First-principles data

We ran HISS + transition-state theory with r²SCAN prefactors on H_i in a-In-Ga-Zn-O (In:Ga:Zn = 4:1:1) (site mean) (remark: a learned potential made the glass; not checked against measurements; only 5 of 28 sites gave a value; in r2SCAN it would probably ionise first at most sites; a larger cell would probably lower r2SCAN's barrier at most sites) and found that its order of magnitude (log10) of the per-second rate of the lowest-barrier hop from H on metal to hydroxyl at 100 °C, charge -1 is -4.1, its order of magnitude (log10) of the per-second rate of the lowest-barrier hop from H on metal to hydroxyl at 250 °C, charge -1 is 1.0 and its order of magnitude (log10) of the per-second rate of the lowest-barrier hop from H on metal to hydroxyl at 400 °C, charge -1 is 3.8.
When H_i in a-In-Ga-Zn-O (In:Ga:Zn = 5:1:6) (site mean) is calculated with DD-PBE0 + transition-state theory with r²SCAN prefactors (remark: a learned potential made the glass; not checked against measurements; only 8 of 28 sites gave a value; in r2SCAN it would probably ionise first at some sites; a larger cell would probably lower r2SCAN's barrier at most sites), the order of magnitude (log10) of the per-second rate of the lowest-barrier hop from H on metal to hydroxyl at 100 °C, charge -1 is -2.6, the order of magnitude (log10) of the per-second rate of the lowest-barrier hop from H on metal to hydroxyl at 250 °C, charge -1 is 1.9 and the order of magnitude (log10) of the per-second rate of the lowest-barrier hop from H on metal to hydroxyl at 400 °C, charge -1 is 4.4.
We ran HISS + transition-state theory with r²SCAN prefactors on two H sitting in one O vacancy of amorphous In-Ga-Zn oxide having In:Ga:Zn = 3:2:1 (site mean) (remark: a learned potential made the glass; not checked against measurements; in r2SCAN it would probably ionise first at some sites) and found that its common logarithm of the jump frequency in s⁻¹ for the lowest-barrier H migration step among metal cations, charge state 0, at 100 °C is 0.8, its common logarithm of the jump frequency in s⁻¹ for the lowest-barrier H migration step among metal cations, charge state 0, at 250 °C is 4.2 and its common logarithm of the jump frequency in s⁻¹ for the lowest-barrier H migration step among metal cations, charge state 0, at 400 °C is 6.0.
We ran DD-PBE0 + transition-state theory with r²SCAN prefactors on an O vacancy holding one H in amorphous InGaZnO4 of low density (4.75 g/cm³) (mean over sites) (remark: a learned potential made the glass; not checked against measurements) and found that its order of magnitude (log10) of the per-second rate of the lowest-barrier hop from H on metal to hydroxyl at 100 °C, charge +1 is -3.5, its order of magnitude (log10) of the per-second rate of the lowest-barrier hop from H on metal to hydroxyl at 250 °C, charge +1 is 1.3 and its order of magnitude (log10) of the per-second rate of the lowest-barrier hop from H on metal to hydroxyl at 400 °C, charge +1 is 4.0.
When interstitial H2 in a-Ga2O3 (mean over near-void sites) is calculated with HSE06 (relaxed in HSE06) + transition-state theory with r²SCAN prefactors (remark: a learned potential made the glass; not checked against measurements), the log10 of the lowest-barrier hop's rate per second, charge 0, H2 moving to another site, at 100 °C is -7.6, the log10 of the lowest-barrier hop's rate per second, charge 0, H2 moving to another site, at 250 °C is -2.0 and the log10 of the lowest-barrier hop's rate per second, charge 0, H2 moving to another site, at 400 °C is 1.0.
We ran r²SCAN + transition-state theory on an O vacancy holding one H in amorphous Ga-Zn oxide (Ga:Zn = 5:1) (mean over sites) (remark: a learned potential made the glass; not checked against measurements) and found that its common logarithm of the jump frequency in s⁻¹ for the lowest-barrier H migration step among metal cations, charge state +1, at 100 °C is -6.5, its common logarithm of the jump frequency in s⁻¹ for the lowest-barrier H migration step among metal cations, charge state +1, at 250 °C is -0.9 and its common logarithm of the jump frequency in s⁻¹ for the lowest-barrier H migration step among metal cations, charge state +1, at 400 °C is 2.3.
When an O vacancy holding two H in amorphous In-Zn oxide (In:Zn = 1:1) (mean over sites) is calculated with HISS + transition-state theory with r²SCAN prefactors (remark: a learned potential made the glass; not checked against measurements), the common logarithm of the jump frequency in s⁻¹ for the lowest-barrier H migration step among metal cations, charge state 0, at 100 °C is 3.9, the common logarithm of the jump frequency in s⁻¹ for the lowest-barrier H migration step among metal cations, charge state 0, at 250 °C is 6.6 and the common logarithm of the jump frequency in s⁻¹ for the lowest-barrier H migration step among metal cations, charge state 0, at 400 °C is 8.1.
When amorphous indium zinc oxide (In:Zn = 1:2 in atomic ratio) with interstitial hydrogen (site mean) is calculated with DD-PBE0 + transition-state theory with r²SCAN prefactors (remark: a learned potential made the glass; not checked against measurements), the log10 proton hopping rate [s⁻¹], lowest-Ea jump to a neighboring O, charge +1, 100 °C is 3.5, the log10 proton hopping rate [s⁻¹], lowest-Ea jump to a neighboring O, charge +1, 250 °C is 6.3 and the log10 proton hopping rate [s⁻¹], lowest-Ea jump to a neighboring O, charge +1, 400 °C is 7.9.
We ran HSE06 + transition-state theory with r²SCAN prefactors on an O vacancy holding two H in amorphous In-Ga-Zn oxide (In:Ga:Zn = 1:3:6) (mean over sites) (remark: a learned potential made the glass; not checked against measurements) and found that its common logarithm of the jump frequency in s⁻¹ for the lowest-barrier H migration step among metal cations, charge state 0, at 100 °C is 2.7, its common logarithm of the jump frequency in s⁻¹ for the lowest-barrier H migration step among metal cations, charge state 0, at 250 °C is 5.7 and its common logarithm of the jump frequency in s⁻¹ for the lowest-barrier H migration step among metal cations, charge state 0, at 400 °C is 7.4.
We ran HSE06 + transition-state theory with r²SCAN prefactors on two H sitting in one O vacancy of amorphous In-Ga-Zn oxide having In:Ga:Zn = 2:3:1 (site mean) (remark: a learned potential made the glass; not checked against measurements; in r2SCAN it would probably ionise first at some sites; a larger cell would probably lower r2SCAN's barrier at some sites) and found that its log10 rate constant (s⁻¹) for the lowest-barrier formation of H2 from two metal-bound H, q = 0, T = 100 °C is -4.7, its log10 rate constant (s⁻¹) for the lowest-barrier formation of H2 from two metal-bound H, q = 0, T = 250 °C is 0.5 and its log10 rate constant (s⁻¹) for the lowest-barrier formation of H2 from two metal-bound H, q = 0, T = 400 °C is 3.4.
We ran r²SCAN + transition-state theory on an O vacancy holding one H in amorphous In-Ga-Zn oxide (In:Ga:Zn = 3:1:2) (mean over sites) (remark: a learned potential made the glass; not checked against measurements; in r2SCAN it would probably ionise first at some sites) and found that its common logarithm of the jump frequency in s⁻¹ for the lowest-barrier H migration step among metal cations, charge state +1, at 100 °C is -8.4, its common logarithm of the jump frequency in s⁻¹ for the lowest-barrier H migration step among metal cations, charge state +1, at 250 °C is -2.4 and its common logarithm of the jump frequency in s⁻¹ for the lowest-barrier H migration step among metal cations, charge state +1, at 400 °C is 1.0.
When (H2)_i in amorphous In–Ga–Zn–O (In:Ga:Zn = 1:1:2) (mean over near-void sites) is calculated with r²SCAN + transition-state theory (remark: a learned potential made the glass; not checked against measurements), the log10 of the lowest-barrier hop's rate per second, charge 0, H2 moving to another site, at 100 °C is 0.2, the log10 of the lowest-barrier hop's rate per second, charge 0, H2 moving to another site, at 250 °C is 3.7 and the log10 of the lowest-barrier hop's rate per second, charge 0, H2 moving to another site, at 400 °C is 5.6.
We ran HISS + transition-state theory with r²SCAN prefactors on a substitutional H on an O site in amorphous gallium zinc oxide (Ga/Zn = 1/2) (site mean) (remark: a learned potential made the glass; not checked against measurements) and found that its common logarithm of the jump frequency in s⁻¹ for the lowest-barrier H migration step among metal cations, charge state +1, at 100 °C is -13.2, its common logarithm of the jump frequency in s⁻¹ for the lowest-barrier H migration step among metal cations, charge state +1, at 250 °C is -5.5 and its common logarithm of the jump frequency in s⁻¹ for the lowest-barrier H migration step among metal cations, charge state +1, at 400 °C is -1.3.
When an interstitial H2 molecule in amorphous In-Ga-Zn oxide (In:Ga:Zn = 1:2:1) (mean over sites beside voids) is calculated with DD-PBE0 + transition-state theory with r²SCAN prefactors (remark: a learned potential made the glass; not checked against measurements), the log10 of the per-second rate, lowest barrier, for H2 → metal-site H + hydroxyl at charge 0 and 100 °C is 5.0, the log10 of the per-second rate, lowest barrier, for H2 → metal-site H + hydroxyl at charge 0 and 250 °C is 6.9 and the log10 of the per-second rate, lowest barrier, for H2 → metal-site H + hydroxyl at charge 0 and 400 °C is 7.9.
We ran DD-PBE0 + transition-state theory with r²SCAN prefactors on amorphous indium zinc oxide (In:Zn = 5:1 in atomic ratio) with interstitial hydrogen (site mean) (remark: a learned potential made the glass; not checked against measurements; in r2SCAN it would probably ionise first at most sites; a larger cell would probably lower r2SCAN's barrier at some sites) and found that its common logarithm of the jump frequency in s⁻¹ for the lowest-barrier H migration step among metal cations, charge state -1, at 100 °C is 1.8, its common logarithm of the jump frequency in s⁻¹ for the lowest-barrier H migration step among metal cations, charge state -1, at 250 °C is 5.0 and its common logarithm of the jump frequency in s⁻¹ for the lowest-barrier H migration step among metal cations, charge state -1, at 400 °C is 6.8.
When H_i in amorphous In2O3 (site mean) is calculated with HSE06 + transition-state theory with r²SCAN prefactors (remark: a learned potential made the glass; not checked against measurements; in r2SCAN it would probably ionise first at most sites; a larger cell would probably lower r2SCAN's barrier at some sites), the common logarithm of the jump frequency in s⁻¹ for the lowest-barrier H migration step among metal cations, charge state -1, at 100 °C is 2.7, the common logarithm of the jump frequency in s⁻¹ for the lowest-barrier H migration step among metal cations, charge state -1, at 250 °C is 5.7 and the common logarithm of the jump frequency in s⁻¹ for the lowest-barrier H migration step among metal cations, charge state -1, at 400 °C is 7.3.